DFT results

* AuAl5Te8 (P-42m), neutral Te vacancy, site 4n at 0.27 0.27 0.88, Te-rich: r2SCAN+rVV10 unrelaxed E_form 3.45 eV, net magnetic moment change Δμ 0.0 Bohr magnetons
* PdCaBN (P4/nmm), v(Ca) (q = 0) center, Ca-rich: r2SCAN unrelaxed E_form 4.56 eV, net magnetic moment change Δμ 0.0 Bohr magnetons
* CoTi2S4 (C2/m), neutral S vacancy, site 4i at 0.38 0 0.71, S-rich: r2SCAN unrelaxed E_form 3.64 eV, net magnetic moment change Δμ 0.9 Bohr magnetons
* CaSeO4 (Cmce), v(O) (q = 0) center, Wyckoff position 8f (0, 0.04, 0.79), in the O-rich limit: r2SCAN unrelaxed E_form 1.97 eV, net magnetic moment change Δμ 0.0 Bohr magnetons
* η-carbide-type Cu3Ti3O, v(O) (q = 0) center, O-rich: r2SCAN unrelaxed E_form 6.09 eV, net magnetic moment change Δμ 1.3 Bohr magnetons
* C12H11CdCl2N5O3 (P-1), v(O) (q = 0) center, 2i site at (0.09, 0.29, 0.13), O-rich conditions: r2SCAN+rVV10 unrelaxed E_form 1.76 eV, net magnetic moment change Δμ 0.0 Bohr magnetons
* TiZn2O4 (P4322), v(O) (q = 0) center, lattice site 8d, (x, y, z) = (0.02, 0.26, 0.25), μ_O at the O-rich limit: r2SCAN unrelaxed E_form 5.44 eV, net magnetic moment change Δμ 0.0 Bohr magnetons
* Ba3CaIr2O9 (C2/c), neutral Ba vacancy, site 4e at 0 -0.0 0.25, Ba-rich: r2SCAN unrelaxed E_form 7.82 eV, net magnetic moment change Δμ 0.1 Bohr magnetons
* Ag2ZnSnS4 (I-42m), neutral Zn vacancy, Zn-rich: r2SCAN unrelaxed E_form 3.56 eV, net magnetic moment change Δμ 0.0 Bohr magnetons
* FeV3Ti2 (R-3m), Va(Ti) (q = 0) center, Ti-rich: r2SCAN (remark: ends as V on Ti's site beside a vacancy of V) unrelaxed E_form 5.03 eV, net magnetic moment change Δμ 0.4 Bohr magnetons
* MnYSi (P4/nmm), v(Y) (q = 0) center, Y-rich: r2SCAN unrelaxed E_form 3.56 eV, net magnetic moment change Δμ 0.0 Bohr magnetons
* Ba3CaRhO6 (R-3c), neutral Ca vacancy, Ca-rich: r2SCAN unrelaxed E_form 7.94 eV, net magnetic moment change Δμ 2 Bohr magnetons